Computed values

Li12NaKS7 [I4mm, #107] was studied in r2SCAN+rVV10, where its density equals 1.78 g/cm³, its energy above competing phases equals 11 meV/atom and its cohesive energy equals 3.53 eV/atom.

Within r2SCAN, CdRbAs3O6 [P3, #143] is found to have a density of 4.42 g/cm³, an energy above competing phases of 73 meV/atom and a cohesive energy of 3.86 eV/atom.

Rb2ZrSnTe4 [Ama2] was studied in r2SCAN+rVV10, where its density equals 5.01 g/cm³ and its cohesive energy equals 3.59 eV/atom.

Within r2SCAN+rVV10, MgNaPO4 [I-4, #82] is found to have a density of 2.50 g/cm³, an energy above competing phases of 100 meV/atom and a cohesive energy of 5.20 eV/atom.

Within r2SCAN+rVV10, GeP2 [P-421m, #113] is found to have a density of 3.59 g/cm³, an energy above competing phases of 2 meV/atom and a cohesive energy of 3.73 eV/atom.

Within rev-vdW-DF2, SnZrSe3 [P21/m, #11] is found to have a density of 5.40 g/cm³ and an energy above competing phases of 33 meV/atom.

CaAuIn [F-43m] was studied in PBE, where its density equals 7.11 g/cm³, its energy above competing phases equals 112 meV/atom, its cohesive energy equals 2.99 eV/atom and its states at Fermi level equals 0.83 per eV per atom.

Within r2SCAN, LuAl3(BO3)4 [R32] is found to have a density of 4.58 g/cm³, an energy above competing phases of -18 meV/atom and a cohesive energy of 6.74 eV/atom.